- Te₂I (space group Pbam, orthorhombic): r2SCAN+D4 calculated VBM–CBM gap 0.00 eV; vs measured: Te2I (phase not stated): band gap 0.69 eV (single crystal, thermal gap from conductivity, electrical conductivity vs temperature)
- Cs₂Te (space group Pnma, orthorhombic): r2SCAN+rVV10 calculated VBM–CBM gap 2.36 eV; vs measured: band gap 3.3 eV
- SnO (space group C2/c, monoclinic): HSE06 calculated VBM–CBM gap 1.08 eV; vs measured: SnO (P4/nmm): band gap 0.7 eV (indirect, approximate)
- Cs₃BAs₂ (space group C2/c, monoclinic): DD-r2SCANH with spin-orbit coupling calculated VBM–CBM gap 3.00 eV; vs measured: Cs3BAs2 (monoclinic): band gap 1.8 eV (single crystal)
- Rb₂YInCl₆ (space group P2₁/c, monoclinic): HSE06+D3 calculated VBM–CBM gap 4.36 eV
- NaZr₂NbN₄ (space group Cmmm, orthorhombic): r²SCAN calculated VBM–CBM gap 0.00 eV
- Li₈PbO₆ (space group R3̄, rhombohedral): HSE06 calculated VBM–CBM gap 4.09 eV
- Ag₂CdO(CO₃) (space group Pmn2₁, orthorhombic): DD-r2SCANH with spin-orbit coupling calculated VBM–CBM gap 1.74 eV